Simulation summary

| Compound | Symmetry | Method | mh* (harmonic average over directions) [m₀] |
|---|---|---|---|
| MgCdSi2P4 | I-4, tetragonal | GLLB-SC | 0.416 |